r2SCAN+rVV10 gives 84.4SnO2-9.8Ga2O3-5.8In2O3 glass (mol%) (remark: a learned potential made the glass) a volumetric mass density of 6.31 g cm⁻³.
r2SCAN+rVV10 gives 86.4SiO2-13.6La2O3 glass (mol%) (remark: a learned potential made the glass) a volumetric mass density of 3.35 g cm⁻³.
r2SCAN+rVV10 predicts that amorphous Ge48Se27Te25 (remark: a learned potential made the glass) has a volumetric mass density of 5.16 g cm⁻³.
r2SCAN gives amorphous Co89Sc11 (remark: a learned potential made the glass) a mass per unit volume of 7.939 g cm⁻³, a CN_avg of 12.525, an avg. bond length of 2.577 Å and an energy of formation from the elements of 0.011 eV atom⁻¹.
r2SCAN+rVV10 predicts that an amorphous solid of 71.0% In2O3, 29.0% ZnO by moles (remark: a learned potential made the glass) has a volumetric mass density of 6.79 g cm⁻³.
r2SCAN+rVV10 gives 69B2O3-21Na2O-10Al2O3 glass (mol%) (remark: a learned potential made the glass) a mass per unit volume of 2.156 g cm⁻³, a modulus of elasticity of 43.426 GPa, a mean cationic coordination number ⟨CN⟩ of 3.786, an avg. bond length of 1.761 Å and an energy of formation from the elements of -2.586 eV atom⁻¹.
r2SCAN+rVV10 gives 88.3ZnO-11.7Ga2O3 glass (mol%) (remark: a learned potential made the glass) a volumetric mass density of 5.33 g cm⁻³.
r2SCAN+rVV10 gives 56.2In2O3-43.8HfO2 glass (mol%) (remark: a learned potential made the glass) a volumetric mass density of 7.71 g cm⁻³.